DFT results

compound	symmetry	case	functional	remark	density of states N(E) averaged over approximately E_F ± 0.2 eV [states/eV per atom]
Ta2Nb5	R-3m	-	r²SCAN	-	1.353
Mg3Pt7	C2/m	-	TASK	-	0.573
LaCuAuGe2 (lanthanum copper gold germanide)	No. 119	(100)-oriented surface, 4.3 Å thick film	r2SCAN+rVV10+SOC	-	0.332
In-Ga compound InGa3	No. 139	(100)-oriented surface, 8.1 Å thick film	HSE06	doubtful	0.288